Q: What does r2SCAN give for triclinic Os₃Al₂Si₃ in P-1?
A: The electron density-of-states effective mass is 1.3 m₀, the CB effective density of states at 300 K is 3.6e+19 cm^-3, the energy separation to the next conduction band is 0.53 eV, the hole effective mass is 0.33 m₀, the density of states effective mass of holes is 0.38 m₀ and the Nv at 300 K is 5.8e+18 cm^-3.